Calculated properties

formula	symmetry	case	theory	remark	result	experimental value
monoclinic Sn5GeSi10	P2	-	GFN1-xTB (tight binding)	-	lowest optical phonon at the zone centre (negative if imaginary) 30.56 cm⁻¹	-
orthorhombic Sr2HfZrO6	Pmm2	-	DFT-PBEsol	-	density 6.428 g/cm³; mean distance to the nearest neighbour 2.166 Å; lattice constant a 4.105 Å; lattice constant b 8.216 Å; lattice constant c 4.144 Å; mean distance from the Zr site to its 6 nearest neighbours 2.068 Å	-
monoclinic BaFeMn2O6	C2/m	-	DFT (r2SCAN)	-	largest spin moment on one atom 4.110 μB	-
monoclinic LaLuO3	C2/m	-	MACE-MPA-0+D3(BJ) (machine-learned potential)	-	formation energy -3.72 eV per atom	-
PbSiGe2	P3m1	-	PET-OMat-S (machine-learned potential)	-	formation energy 0.25 eV per atom	-
orthorhombic InB3N4	Imm2	-	r2SCAN+D3(BJ)	doubtful: the gap is so narrow that the bands may be inverted	electron effective mass 0.66 electron masses	-
tetragonal BaSrZr2O6	P4/mmm	-	DFT-PBEsol	-	electron effective mass 0.48 electron masses	-
trigonal MnCo2	P-3m1	under an applied pressure of 7.5 GPa	MEAM (force field)	-	volume 10.9 Å³ per atom	-
As	-	two-dimensional (2D) nanosheet, biaxially strained in plane by -2%	DFT (LDA)	doubtful	energy relative to the unstrained cell 8.810 meV/atom	-
PbFCl-type BaFBr	-	+2.4% strain applied along the [110] axis	DFT-PBEsol	without LO-TO splitting	highest zone-center phonon 259 cm⁻¹	-
HgBr	I4/mmm	+1.6% uniaxial strain along [100], other dimensions held	HSE06@PBE	-	calculated smallest direct gap 3.386 eV	-
tetragonal BaCaF4	P4/mmm	biaxially strained by +3% in the (001) plane	DFT (r2SCAN)	-	electron effective mass 0.63 electron masses	-
cubic Mo3Pd	Pm-3m	in the Mo3Ni lattice	DFT-PBE	-	density of states within about 0.2 eV of the Fermi level 0.759 states/eV per atom	-
hexagonal PdBi	P63/mmc	-	DFT-PBE	without LO-TO splitting	highest zone-center phonon 169 cm⁻¹	-
tetragonal NaLaTi2O6	I-42m	-	DFT (LDA)	doubtful	electron effective mass 0.77 electron masses	-
trigonal MgZnTe2	P3m1	-	DFT-PBEsol	-	volume 30.6 Å³ per atom	-
orthorhombic AuAgSn8	C222	-	PET-OMat-S (machine-learned potential)	-	bulk modulus 49 GPa	-
rhombohedral MgZn3O4	R3m	-	DFT-PBEsol	doubtful	mean electronic relative permittivity 4.641; long-wavelength refractive index (mean over directions) 2.154	-
Zr3Si3N8	R3	-	DFT (LDA)	-	calculated smallest direct gap 2.418 eV	-
monoclinic HfTiN2	C2/m	-	DFT (r2SCAN)	-	density of states within about 0.4 eV of the Fermi level 0.391 states/eV per atom	-
orthorhombic MgSeO4	Cmcm	biaxially strained by +3% in the (001) plane	DFT-PBE	-	longest distance from Mg to its first shell of neighbours 2.216 Å; strain normal to the (001) plane -1.833 %	-
tetragonal KNaTa2O6	P4/mmm	-	DFT-PBEsol	without LO-TO splitting	highest zone-center phonon 872 cm⁻¹	-
orthorhombic AlB2N3	Cmc21	biaxially strained by -0.8% in the (010) plane	DFT-PBE	-	electron effective mass 0.87 electron masses	-
InSe	-	two-dimensional (2D) nanosheet, biaxially strained in plane by +3%	PBE+D3(BJ)	-	lowest optical phonon at the zone centre (negative if imaginary) 35.66 cm⁻¹	-
tetragonal Cs3NbO8	I-42m	in the Rb3NbO8 lattice	DFT (r2SCAN)	without LO-TO splitting	highest zone-center phonon 921 cm⁻¹	-
NiAs-type CoSb	P63/mmc	-	DFT-PBEsol	-	formation energy -0.22 eV per atom	formation enthalpy = -41.8 kJ/mol (hexagonal, 298 K)
trigonal SnSi3O8	P3	-	DFT-PBE	-	volume 18.0 Å³ per atom	-
tetragonal Rb2TaNbO6	P4/mmm	-	DFT (LDA)	-	bulk modulus 209 GPa	-
cubic K2TlBiCl6	Fm-3m	-	DFT-PBEsol	-	lowest optical phonon at the zone centre (negative if imaginary) -63.09 cm⁻¹	-
rhombohedral Ta2WCo9	R3m	-	vdW-DF-cx	-	volume 11.5 Å³ per atom	-
trigonal ZnSiN2	P3m1	biaxially strained by +0.75% in the (0001) plane	MACE-MPA-0 (machine-learned potential)	without LO-TO splitting	highest zone-center phonon 955 cm⁻¹	-
trigonal VSe2	P-3m1	-	PBE+D3(BJ)	-	volume 18.8 Å³ per atom	-